{"formula": "Ga_Hf near the a-HfO2/a-In3GaZn2O8 interface", "case": "5.8 Å into the amorphous HfO2 from interface 2, at a site bonded to 6 O", "xc": "TASK", "remark": "one site in one model; a metastable level in HSE06; the same calculation in HSE06 missed its lab check", "(0/-1) charge transition level above the a-In3GaZn2O8 VBM [eV]": 0.06}
{"formula": "Zn_Al near the a-Al2O3/a-In3GaZn2O8 interface", "case": "1.3 Å into the amorphous Al2O3 from interface 1, at a site bonded to 4 O", "xc": "HSE06", "remark": "one site in one model; a metastable level; includes a wider rearrangement of the stack; involves a charge at which the stack's own anions bond to each other; this method missed its lab check", "(+1/0) charge transition level above the a-In3GaZn2O8 VBM [eV]": 1.38, "thermodynamic transition level (+1/0), energy below the conduction band minimum of amorphous In3GaZn2O8 [eV]": 0.88, "(+1/0) charge transition level above the a-Al2O3 VBM [eV]": 1.27, "thermodynamic transition level (+1/0), energy below the conduction band minimum of amorphous Al2O3 [eV]": 4.17}